DFT results

- Sr2PdPtZn (Imm2): r2SCAN mean Bader charge on strontium atoms 1.31 e, mean Bader charge on palladium atoms -1.04 e, mean Bader charge on platinum atoms -1.50 e, mean Bader charge on zinc atoms -0.07 e
- Ti2NiPtGe2 (Pm): r2SCAN mean Bader charge on titanium atoms 1.52 e, mean Bader charge on nickel atoms -0.93 e, mean Bader charge on platinum atoms -1.63 e, mean Bader charge on germanium atoms -0.24 e
- Na3ScPu2S6 (C2/m): r2SCAN mean Bader charge on sodium atoms 0.87 e, mean Bader charge on scandium atoms 1.89 e, mean Bader charge on plutonium atoms 1.82 e, mean Bader charge on sulfur atoms -1.35 e
- Ti2NiIr (Fm-3m): r2SCAN mean Bader charge on titanium atoms 1.46 e, mean Bader charge on nickel atoms -0.73 e, mean Bader charge on iridium atoms -2.20 e
- GaCl2F (Pnna): r²SCAN+rVV10 mean Bader charge on gallium atoms 1.84 e, mean Bader charge on chlorine atoms -0.54 e, mean Bader charge on fluorine atoms -0.76 e
- Ca4PdO6 (R-3c): r2SCAN mean Bader charge on calcium atoms 1.57 e, mean Bader charge on palladium atoms 1.34 e, mean Bader charge on oxygen atoms -1.27 e
- Sr3ZnIn3 (C2/m): r2SCAN mean Bader charge on strontium atoms 1.32 e, mean Bader charge on zinc atoms -0.58 e, mean Bader charge on indium atoms -1.13 e
- MgRh2Sn2 (P4/mbm): r2SCAN mean Bader charge on magnesium atoms 1.56 e, mean Bader charge on rhodium atoms -1.10 e, mean Bader charge on tin atoms 0.32 e
- NbP4O12 (C2/c): r2SCAN mean Bader charge on niobium atoms 2.69 e, mean Bader charge on phosphorus atoms 3.89 e, mean Bader charge on oxygen atoms -1.52 e
- SrGa2B2O7 (Cmcm): r2SCAN mean Bader charge on strontium atoms 1.69 e, mean Bader charge on gallium atoms 1.97 e, mean Bader charge on boron atoms 2.42 e, mean Bader charge on oxygen atoms -1.50 e
- MnFe2Co3 (P4/mmm): r2SCAN mean Bader charge on manganese atoms 0.46 e, mean Bader charge on iron atoms 0.27 e, mean Bader charge on cobalt atoms -0.33 e
- PdPtCuGe (F-43m): r2SCAN mean Bader charge on palladium atoms -0.22 e, mean Bader charge on platinum atoms -0.69 e, mean Bader charge on copper atoms 0.34 e, mean Bader charge on germanium atoms 0.57 e
- Pa2I8Cl (C2/m): r²SCAN+rVV10 mean Bader charge on protactinium atoms 2.15 e, mean Bader charge on iodine atoms -0.46 e, mean Bader charge on chlorine atoms -0.66 e
- Zr7Pt3 (P63mc): r2SCAN mean Bader charge on zirconium atoms 1.12 e, mean Bader charge on platinum atoms -2.61 e
- Tb2Co3Ge5 (Ibam): r2SCAN mean Bader charge on terbium atoms 1.59 e, mean Bader charge on cobalt atoms -0.40 e, mean Bader charge on germanium atoms -0.40 e
- Rh2Cu (C2/m): r2SCAN mean Bader charge on rhodium atoms -0.10 e, mean Bader charge on copper atoms 0.20 e